Task: estimate the HSEsol result for an isolated sheet of Bi₂Sb₄SeTe₈ (space group C2/m, #12) (2 ML).
Answer: calculated E_g 0.73 eV

Q: What does OFR2 give for the neutral Pt vacancy (site 3 of 4) in intermetallic Hf₂Pt₉Bi (space group P4/mmm, #123) (calculated in a cell of 24 atoms)?
A: The N(E) within ~0.4 eV of E_F is 0.428 states/eV per atom.

Q: What does r2SCAN give for a neutral N interstitial in La₂Pt₄GeSi₃ (space group P4̄m2, #115) (30-atom supercell, elemental reference states)?
A: The E_f is 0.38 eV.

Task: estimate the PET-OMat-S (machine-learned potential) result for barium indium telluride (BaIn₂Te₄) (space group P4/nbm, #125).
Answer: formation energy per atom -0.79 eV atom⁻¹

Task: estimate the PBEsol result for Eu substituting for Ba in Ba3Au4Al4 (space group I-42m) (1 in 9).
Answer: N(E) within ~0.4 eV of E_F 0.794 states/eV per atom, spin polarization near the Fermi level 19.98 %, total spin moment per cell 7.519 μB and largest atomic spin magnetic moment 6.862 μB

Task: estimate the r2SCAN+rVV10 result for a (101̄0) slab of rubidium lithium chromium iodide (Rb₂LiCrI₆) (space group P3̄m1, #164) (film thickness 20.5 Å).
Answer: IP 5.49 eV

Task: estimate the LDA result for a (001) slab of barium vanadium oxide (Ba₂VO₄) (space group I4/mmm, #139) (film thickness 6.6 Å).
Answer: calculated E_g 0.00 eV

Task: estimate the TM result for antifluorite dirubidium oxide.
Answer: calculated smallest direct gap 1.787 eV

Task: estimate the PBEsol+DMFT result for ordered Mo₀.₇₅W₀.₂₅ (space group Fm3̄m, #225).
Answer: largest long-lived d-shell local moment in the paramagnetic state 0.091 μB, instantaneous d-shell moment (maximum over sites) 1.746 μB and quasiparticle mass renormalization 1.076

Task: estimate the OFR2 result for Co₂Sb₂TeS (space group P2₁, #4) (remark: doubtful: it includes the strain energy of another functional's geometry).
Answer: formation energy per atom -0.31 eV atom⁻¹

Task: estimate the r2SCAN result for a substitutional Mn impurity at the vanadium site in A15 V₃Co (sublattice concentration 1/24) (remark: doubtful).
Answer: N(E) within ~0.4 eV of E_F 0.910 states/eV per atom, spin polarization near the Fermi level 3.91 %, total spin moment per cell 2.462 μB and largest atomic spin magnetic moment 2.477 μB

Task: estimate the PBEsol+U result for potassium gadolinium sulfide (KGdS₂) (space group R3̄m, #166).
Answer: total magnetic moment per atom 1.75 μ_B/atom

Task: estimate the PBEsol result for a neutral Mg vacancy in KLiMgO2 (space group C2/m) (30-atom cell).
Answer: calculated largest energy gap near the Fermi level 3.390 eV and calculated energy gap between occupied and unoccupied states 0.000 eV

Task: estimate the HSE06 result for the neutral Mg vacancy (13-fold site) in intermetallic Mg₂Ga (space group P31m, #157) (calculated in a cell of 54 atoms).
Answer: N(E) within ~0.4 eV of E_F 0.304 states/eV per atom

Q: What does r2SCAN give for a (101̄1)-oriented film of intermetallic Ir₃Sn₄ (≈7-Å-thick layer) (remark: doubtful)?
A: The N(E) within ~0.2 eV of E_F is 0.433 states/eV per atom.

Q: What does HSE06 give for a (100) slab of ZnSe (zinc(II) selenide) (space group Pmmn, #59) (film thickness 8.0 Å)?
A: The mean nearest-neighbour distance is 2.419 Å, the separation of the film's two opposite outermost atomic planes is 6.410 Å and the min. internuclear distance is 2.394 Å.

Q: What does TM give for La₄Y₂PSb₅ (space group P1̄, #2)?
A: The calculated E_g is 0.00 eV.

Q: What does r2SCAN+D4+SOC give for a neutral As-on-P antisite in Ba3Sr3As4P2 (space group P-62m) (36-atom cell, from the pure elements) (remark: doubtful: it includes the strain energy of another functional's geometry)?
A: The E_f is -0.13 eV.

Task: estimate the r2SCAN result for the neutral N vacancy in hafnium indium nitride (Hf₆InN) (space group R3̄, #148) (calculated in a cell of 32 atoms).
Answer: N(E) within ~0.4 eV of E_F 0.772 states/eV per atom

Q: What does BEEF-vdW give for a (001) slab of intermetallic HfPd₄Au₄ (space group I4/mmm, #139) (film thickness 5.8 Å)?
A: The N(E) within ~0.2 eV of E_F is 0.570 states/eV per atom.

Q: What does BEEF-vdW give for Rh substituting for Nb in L12 NbRu3 (space group Pm-3m) (1 in 8)?
A: The N(E) within ~0.4 eV of E_F is 1.074 states/eV per atom.

Q: What does rVV10 give for Se substituting for Br in ScIBr (space group P21/m) (1 in 8)?
A: The N(E) within ~0.4 eV of E_F is 0.764 states/eV per atom.

Q: What does PBEsol give for a substitutional Ga impurity at the Zn site in intermetallic Ti₃WZn₂ (space group P4/mmm, #123) (sublattice concentration 1/8)?
A: The substitution energy is -0.79 eV.

Q: What does r2SCAN give for Fe substituting for Al (next to 8 Al and 4 W) in W4PtCuAl10 (space group I4/mmm) (10% Fe)?
A: The N(E) within ~0.4 eV of E_F is 0.432 states/eV per atom, the spin polarization near the Fermi level is -9.39 %, the total spin moment per cell is 4.769 μB and the largest atomic spin magnetic moment is 3.116 μB.